Simulation summary

[HSE06] Cl_O in amorphous In-Ga-Zn-O (In:Ga:Zn = 5:1:3), Fermi energy at the conduction band edge, ½Cl₂ and ½O₂ reference states, O site formerly bound to Ga (1.79 Å), Zn (1.88 Å), In (2.10 Å) (remark: a learned potential made the glass; not checked against measurements; one site in one model): formation energy in charge state +1 = 1.95 eV, formation energy in charge state -1 = 3.95 eV
[B2GP-PLYP-D3(BJ)//ωB97X-D3(BJ)] gas-phase dissociation AlMe2(CF3) → AlMe2 + CF3 (remark: not checked against measurements): bond dissociation energy at 0 K = 3.48 eV
[B2GP-PLYP-D3(BJ)//ωB97X-D3(BJ)] gas-phase dissociative ionization e⁻ + RhCp(CO)(NCMe) → Rh(CO)(NCMe) + Cp⁺ + 2 e⁻, NCMe: acetonitrile (remark: not checked against measurements): thermochemical threshold at 0 K = 11.39 eV
[scalar-relativistic Hartree-Fock] an isolated pair of neutral S and Sb atoms, lowest electronic state found, relative to the separate atoms (remark: not checked against measurements): pair interaction energy at an interatomic distance of 0.6 Å = 895.0 eV, pair interaction energy at an interatomic distance of 0.7 Å = 537.9 eV, pair interaction energy at an interatomic distance of 0.8 Å = 328.5 eV, pair interaction energy at an interatomic distance of 0.9 Å = 209.1 eV, pair interaction energy at an interatomic distance of 1 Å = 138.5 eV, pair interaction energy at an interatomic distance of 1.1 Å = 93.96 eV
[PBE0-D3(BJ)/SMD//B3LYP-D4 with no outer waters] aqueous conversion of [TiO(C2H4O2)(H2O)4]²⁺ (distorted octahedral, singlet, ligand bound by 1 carboxyl O, protonated at carboxyl O) to [Ti(C2H4O2)(OH)2(H2O)3]²⁺ (octahedral, singlet, ligand bound by 1 carboxyl O, protonated at carboxyl O), balanced by liquid water; ligand, in any protonation state: acetate (remark: not checked against measurements): Gibbs energy change under standard-state conditions at 25 °C = 5.4 kJ/mol
[a collision-limit estimate on PBE0-D3(BJ)] gas-phase reaction ZrPhCl3 → ZrCl3 + Ph (remark: not checked against measurements): upper limit of log10 k∞ (k∞ in s⁻¹) at 200 °C = -17.4, upper limit of log10 k∞ (k∞ in s⁻¹) at 300 °C = -11.1, upper limit of log10 k∞ (k∞ in s⁻¹) at 400 °C = -6.7
[r2SCAN+rVV10 with PBEsol's Born charges and ε∞] rutile phase of TiO₂, (110) film strained 25% of the way to the lattice of SnO2, space group Imma, the ideal rutile cell's axes a ≤ b, single domain at 0 K and fixed strain (remark: this method missed its lab check; functionals disagree on whether it's polar; its symmetry isn't settled; undoped rutile TiO2 comes out much too soft): mean static dielectric constant ε_0 = 1800, out-of-plane static κ = 203, total (electronic + ionic) dielectric constant along a = 189, b-axis static dielectric constant = 189, static permittivity parallel to the c axis = 5040
[RPBE//rev-vdW-DF2] the reaction SiHCl3* → SiCl3* + H* on Mo(321) (remark: not checked against measurements): reaction energy at infinite separation of the adsorbed species = -0.96 eV
[LAK on r2SCAN geometries] amorphous multicomponent oxide with In, Ga and Zn cations in a mole ratio of 2:1:1, H atom (of a hydroxyl; nearest O at 0.985 and 1.73 Å; its O has Zn at 1.98 Å (which has 5 O), In at 2.06 Å (5 O)) at interstitial H (charge +1; as a hydroxyl; nearest metals Zn at 2.5 Å, In at 2.5 Å, In at 2.6 Å, Ga at 2.7 Å and In at 3.1 Å) (remark: such values missed their lab check, which had only other elements; a learned potential made the glass): electric quadrupole coupling constant C_Q of the ²H nucleus = 0.224 MHz, quadrupolar asymmetry = 0.10
[rev-vdW-DF2 with HSE06 band edges] GeAsSe (Pnna), carbon in an interstitial position (Cᵢ), chemical potentials referenced to the elemental phases (remark: a lower state may be missing; not checked against measurements): formation energy (E_F = E_g/2) = 2.81 eV, preferred defect charge q with the electron chemical potential at mid-gap = 0.00 e
[PBEsol] a 6-atom Ti cluster on bare TiC(100), lowest form found, unreacted with the surface (remark: the same calculation in r2SCAN+rVV10 missed its lab check; a larger cell may hold a lower, longer shape; rests on an intact structure that is metastable against reacting with the surface): −E_form per atom of the adsorbed cluster, relative to isolated adatoms (positive = stable) = 0.62 eV, binding energy of one atom to the rest of the adsorbed cluster, relative to an isolated adatom (positive if bound) = 0.86 eV, E_f/atom, referenced to the bulk metal = 0.65 eV, binding energy per atom relative to free atoms (positive = bound) = 5.17 eV, fragmentation energy into adsorbed clusters of 4 and 2 atoms = 1.02 eV, fragmentation energy into adsorbed clusters of 3 and 3 atoms = 0.71 eV
[RPBE] Fe (Im-3m), edge dislocation with b ∥ ⟨100⟩, b = ⟨100⟩, ξ ∥ ⟨011⟩, (011) glide plane, periodic array of dipoles with cores spaced 19 Å (remark: not checked against measurements): core energy for a core radius of one Burgers vector = 0.574 eV/Å, dislocation line energy (core + elastic) = 1.222 eV/Å, Kb²/4π = 0.424 eV/Å, ΔV/L of the dislocation = 5.9 Å³/Å
[transition-state theory on rev-vdW-DF2//r2SCAN+rVV10] bare Ru(0001), reaction RuO4 → RuO3* + O* at a full inhibitor layer of HCOOH (bound by HCOOH → CHO2* + ½ H2; 7.6 per nm²), less one molecule per cell,, 1.57 nm² cell, gas at 10 Pa (remark: not checked against measurements; its electronic state is in doubt; the inhibitors move aside, over an unknown barrier; with estimated vibrations): activation energy of the reaction from the adsorbed state, from the local Arrhenius slope at 250 °C = 1.06 eV, log k (base 10, k in s⁻¹) for the surface reaction from the adsorbed state at 250 °C = 3.0, common logarithm of the rate coefficient for the reverse process (per second) at 250 °C = 7.3, log₁₀ of the forward reaction rate per surface site (s⁻¹) at 250 °C, back reaction ignored = 3.0
[PBEsol + harmonic transition-state theory on rescaled r2SCAN geometries and vibrations] Ni₃Al (Pm-3m), boron hopping between interstitial positions, exposed to B₂H₆ and H₂ at 1 bar each, extrapolated from infinite dilution, ignoring compound formation (remark: not checked against measurements; run without spin, though r2SCAN would give the crystal moments; beyond the dilute limit, so only a formal value): log₁₀ of the permeability Φ (atoms m⁻¹ s⁻¹) at 100 °C = 8.4, log₁₀ of the permeability Φ (atoms m⁻¹ s⁻¹) at 400 °C = 17.1, log₁₀ of the permeability Φ (atoms m⁻¹ s⁻¹) at 800 °C = 21.3
[r²SCAN] InGaZnO₄ (amorphous, low density, 5.24 g/cm³), O atom (bonded to 2 In and 1 Zn; 2.88 Å from the defect) at interstitial H (charge -1; as H on metal; nearest metals In at 1.8 Å, In at 2.9 Å, Zn at 3.3 Å, In at 3.4 Å and Zn at 3.5 Å) (remark: not checked against measurements; a learned potential made the glass; usually not the lowest form at this charge; without the cell's charged background, about 0.2 eV higher per unit of positive charge; with the core hole its sign may differ): initial-state chemical shift of the O 1s binding energy from its mean in the defect-free film = -0.39 eV, initial-state O 1s core-level shift (CLS) from the same atom's binding energy in the pristine structure = -0.57 eV
[PBEsol ΔSCF on r2SCAN+rVV10 geometries] gaseous tin tetrafluoride (SnF4), Sn atom (bonded to 4 F), one molecule in free space (remark: its calibration, in a metal, may not carry over): binding energy E_b of the tin 3d5/2 level with respect to the vacuum level on a scale anchored to one measured peak = 495.88 eV